Computed values

When Ga₅MnSc₂ [No. 139] is calculated with r²SCAN, the V/N is 16.9 A^3/atom.